First-principles data

Crystal, Space group, System, Method, Remark, Result
zinc-blende boron arsenide, -, "As–Be complex (As_B–Be_B), charge +1, atom: Be with 4 As at 2.12 to 2.13 Å, part of the defect", r2SCAN ΔSCF, "such values missed their lab check, which had only other elements; one k-point can split like atoms by about 0.3 eV", Be 1s core-level binding energy shift relative to substitutional Be on the B site in charge state -1 0.91 eV
zinc-blende aluminum arsenide, "F4̄3m, no. 216", "Be–H complex (Be_Al–Hᵢ), charge 0, atom: Be with 3 As at 2.23 Å, part of the defect", PBEsol ΔSCF on r2SCAN geometries, "such values missed their lab check, which had only other elements; one k-point can split like atoms by about 0.3 eV", Be 1s core-level binding energy shift relative to substitutional Be on the Al site in charge state -1 0.72 eV